DFT results

We ran spin-polarised G₀W₀@r2SCAN (with r2SCAN+U's spin-orbit coupling added) on NiGeO3 in R-3, no. 148 (start: r²SCAN) and found that its spin–orbit-corrected G₀W₀(r²SCAN) bandgap is 4.23 eV, its CBM exchange splitting Δ_ex (G₀W₀/r²SCAN + SOC) is 0.00 eV and its energy of the lowest unoccupied d level above the conduction band minimum (G0W0 on r2SCAN, with SOC) is 0.82 eV.
When NaCaMnO4 in Cmcm, no. 63 (start: r²SCAN) is calculated with spin-polarised G₀W₀@r2SCAN (with PBEsol+U's spin-orbit coupling added), the spin–orbit-corrected G₀W₀(r²SCAN) bandgap is 3.72 eV, the CBM exchange splitting Δ_ex (G₀W₀/r²SCAN + SOC) is 0.00 eV and the energy of the lowest unoccupied d level above the conduction band minimum (G0W0 on r2SCAN, with SOC) is 0.00 eV.
We ran spin-polarised G₀W₀@r2SCAN (with PBEsol+U's spin-orbit coupling added) on CrTiTaO6 in P42nm, no. 102 (start: r²SCAN) and found that its spin–orbit-corrected G₀W₀(r²SCAN) bandgap is 2.94 eV, its CBM exchange splitting Δ_ex (G₀W₀/r²SCAN + SOC) is 0.00 eV and its energy of the lowest unoccupied d level above the conduction band minimum (G0W0 on r2SCAN, with SOC) is 0.00 eV.